Computed values

| compound | case | theory | remark | result |
|---|---|---|---|---|
| OH⁻ attack on the Ge-Ge bond of Ge(OGeH3)(GeH3)2-GeH3 in aqueous solution (cluster model of native-oxide-covered germanium) | 3 further explicit waters, etchant at 1 mol/L, direct path with no adduct | ωB97M-V/SMD//B3LYP-D4 | this method missed its lab check; a structure keeps a stray imaginary mode | electronic energy of the intermediate relative to the separated reactants (with the bond broken and a new group on the center) -11.1 kJ/mol |
| amorphous In-Ga-Zn oxide (In:Ga:Zn = 2:1:1) | O atom (neighbours Ga at 1.89 Å (which has 3 O), In at 2.12 Å (5 O), In at 2.24 Å (6 O), In at 2.61 Å (6 O); 3.39 Å from the defect) at an O vacancy with one H 2.0 Å away (charge 0; as H on metal; the missing O was bonded to 1 In, 1 Ga and 1 Zn; the metals nearest to the vacant site are Ga at 1.7 Å, In at 2.3 Å, Zn at 2.6 Å, Zn at 2.9 Å and Ga at 3.4 Å) | HSE06 on r²SCAN geometries | not checked against measurements; a learned potential made the glass; this form is never the stable one in HSE06 | isotropic ¹⁷O hyperfine coupling -21.3 MHz; principal ¹⁷O hyperfine value (smallest in size) -11.8 MHz; principal ¹⁷O hyperfine value (middle in size) -12.3 MHz; principal ¹⁷O hyperfine value (largest in size) -39.8 MHz |
| a-InGaZnO4 at a low density of 5.53 g/cm³ | random O atom, defect-free | LAK with a full core hole on r²SCAN geometries | such values missed their lab check; a learned potential made the glass | centroid of the O K-edge absorption (over 528 to 548 eV, with 1 eV broadening, calibrated to ZnO's measured peak, mean over the 4 sites where it's bonded to 4 In) 538.36 eV; centroid of the O K-edge absorption (over 528 to 548 eV, with 1 eV broadening, calibrated to ZnO's measured peak, mean over the 6 sites where it's bonded to 1 In and 2 Ga) 538.67 eV; centroid of the O K-edge absorption (over 528 to 548 eV, with 1 eV broadening, calibrated to ZnO's measured peak, mean over the 10 sites where it's bonded to 1 In, 1 Ga and 1 Zn) 538.49 eV; centroid of the O K-edge absorption (over 528 to 548 eV, with 1 eV broadening, calibrated to ZnO's measured peak, mean over the 4 sites where it's bonded to 1 In, 1 Ga and 2 Zn) 538.63 eV |
| epi-Si0.5Ge0.5 on (001) Si with no strain relaxation | Ge vacancy (charge -2; 0.7 Å into the Si0.5Ge0.5 from the interface; nearest its centre are Si at 1.0 Å, Si at 2.1 Å and Si at 2.1 Å) in a stack | PBEsol on HSE06 geometries | atoms' shifts narrowly missed their lab check; one small model of the interface | initial-state Si 2p binding-energy shift caused by the defect (mean over 2 atoms 3.7 Å from the defect's centre) -0.23 eV; initial-state Ge 2p binding-energy shift caused by the defect (one atom 3.7 Å from the defect's centre) -0.31 eV; initial-state Si 2p binding-energy shift caused by the defect (mean over 2 atoms 3.8 Å from the defect's centre) -0.46 eV; initial-state Si 2p binding-energy shift caused by the defect (mean over 2 atoms 3.9 Å from the defect's centre) -0.51 eV; initial-state Ge 2p binding-energy shift caused by the defect (one atom 3.9 Å from the defect's centre) -0.44 eV; initial-state Si 2p binding-energy shift caused by the defect (one atom 4.0 Å from the defect's centre) -0.49 eV |
| isolated Rh adatom at an Bi-alloyed A-type step edge on Rh(111) (Bi in alternate edge sites) | - | transition-state theory on RPBE with PBEsol's prefactor | the same calculation in r2SCAN+rVV10 missed its lab check on barriers; the adatom is metastable, as it's lower once it enters or rearranges the surface; the added element's arrangement is assumed; the prefactor is assumed, and may be tenfold off | rate per path of descending the step by exchange (25 °C) 7.8e+08 s⁻¹; rate per path of descending the step by exchange (100 °C) 4.3e+09 s⁻¹; rate per path of descending the step by exchange (250 °C) 3e+10 s⁻¹; rate per path of descending the step by exchange (400 °C) 8.9e+10 s⁻¹ |
| the aqueous oxidation of the Ge-Si bond of Ge(OH)3-SiH3 (a cluster model of SiGe) by ClO⁻ | 3 further explicit waters, etchant at 1 mol/L, multistep oxidation | LC-ωPBE-D3(BJ)/SMD//B3LYP-D4 | this method missed its lab check | Gibbs energy of the reactant complex relative to the separated reactants (25 °C) 27.7 kJ/mol; Gibbs energy of the first transition state relative to the separated reactants (Si-O forms, 25 °C) 35.0 kJ/mol; Gibbs energy of the intermediate relative to the separated reactants (with the bond whole, 25 °C) 38.4 kJ/mol; Gibbs energy of the second transition state relative to the separated reactants (Ge-O forms, Ge-Si breaks and O-Cl breaks, 25 °C) 41.7 kJ/mol; Gibbs energy of the product complex relative to the separated reactants (25 °C) -408.6 kJ/mol |
| hydroxylated (010) surface of β-Ga2O3 with terminal and bridging OH densities of 5.8 and 5.8 nm⁻², respectively | reaction O-H* + Ga(NMe2)3 → O-Ga(NMe2)2* + HNMe2 (first ligand exchange), 1.37 nm² cell | HSE06-D3(BJ)//r²SCAN+rVV10 | r2SCAN+rVV10 missed its lab check on barriers; a higher saddle may lie on the way; the saddle covers only a later part of the step | activation barrier (from the start of the path) 0.40 eV; transition-state energy (relative to the separated reactants) -1.52 eV; overall barrier (largest rise from any state to a later one, desorption included) 0.40 eV |
| bare monoclinic HfO2(001) | Cl atom (in ClF; bonded to F, and to O of the surface) of reacted ClF3 (split into ClF (on O) and 2 × F (on Hf)), coverage 0.95 per nm² | r²SCAN ΔSCF on r²SCAN+rVV10 geometries | not checked against measurements; the surface is metastable, as it has a lower form; other products may be lower | initial-state part of the Cl 2p3/2 shift (relative to Cl bonded to 3 F in gaseous ClF3) -0.99 eV |
| N2H4* decomposition to NH2NH* and H* on the (111) face of iridium carrying 1.9 acetylacetonate groups per square nanometer | 1.61 nm² cell, acac: acetylacetonate | RPBE//rev-vdW-DF2 | not checked against measurements | reaction energy (each species adsorbed separately) 0.25 eV |
| gas-phase ligand exchange Ta(N(CH3)2)5 + Si2H6 → TaH(N(CH3)2)4 + CH3N(CH3)SiH2SiH3 | - | ωB97X-D3(BJ) | - | reaction entropy at 298 K and 1 bar 50.9 J/(mol K); zero-point contribution to the reaction enthalpy -0.1 kJ/mol |
| amorphous 1:1:4 indium-gallium-zinc oxide | O vacancy (charge +2) | r²SCAN | not checked against measurements; a learned potential made the glass; with the core hole its sign may differ; some sites include a lasting rearrangement of the glass | scatter (1σ) of the initial-state O 1s binding-energy shift (among 24 sites, each averaged over the O within 4 Å of the defect, relative to the same atoms without it) 0.13 eV |
| amorphous In-Ga-Zn oxide (In:Ga:Zn = 2:3:1) | O atom (bonded to 1 In and 2 Ga; 3.01 Å from the defect) at an O vacancy (charge +2; the missing O was bonded to 4 In; nearest metals In at 2.2 Å, In at 2.4 Å, In at 2.6 Å, Ga at 2.7 Å and In at 2.8 Å) | LAK on r²SCAN geometries | such values missed their lab check; a learned potential made the glass | quadrupole coupling C_Q of ¹⁷O 5.11 MHz |
| hydrogenated a-Si containing 10 atomic percent hydrogen (represented by H12Si108) | reaction Si-H + HCl → Si-Cl + H2 of one molecule with one Si-H bond, at one 1.5 Å bond picked as typical, with the attacked Si bonded to H at 1.50, Si at 2.33, Si at 2.35 and Si at 2.48 Å, and the leaving H to 1 Si | r²SCAN+rVV10 | barely checked against measurements; a learned potential made the glass; probably about 0.2 eV too low, to judge by coupled cluster on molecules | activation barrier (from the molecule's lowest state beside the bond) 0.28 eV |
| α-aluminum oxide | complex of F at the O position and F at the O position (F_O–F_O), charge -1, spin 1/2, about C1 symmetry, nucleus: O with 4 Al at 1.80 to 2.06 Å, 2.97 Å from the atom with the most spin | r²SCAN on HSE06 geometries | this charge is never the stable one | net spin on the atom (in its Voronoi cell) 0.065 electrons |
| oxygen interstitial (O_i) in the vicinity of the monolayer MoS2/a-HfO2 interface | 0.0 Å into the monolayer MoS2 from interface 2, bonded to 1 Hf + 1 S at charge 0, bonded to 1 Hf + 1 S at charge -2 | TASK | one site in one model; shallow levels aren't counted; includes a wider rearrangement of the stack | stable charge across the gap of monolayer MoS2 0.00 e |
| Si-for-C substitution in the near-interface region of the SiO2/4H-SiC(11-20) stack | 6.8 Å into the 4H-SiC from interface 1, at a site bonded to 4 Si | HSE | one site in one model; shallow levels aren't counted | stable charge with the Fermi level at the VBM of 4H-SiC 1 e; stable charge with the Fermi level at the CBM of 4H-SiC 0.00 e |